{"compound": "PdV2Te6 (palladium vanadium telluride)", "space_group": "#12", "system": "two-dimensional crystal, 2 layers", "method": "r2SCAN+D3(BJ)", "mean density of states in a window of roughly ±0.2 eV centred on EF [states/eV per atom]": 0.482, "near-EF spin polarization [%]": 49.74, "maximum spin magnetic moment on a single atom [Bohr magnetons]": 1.841}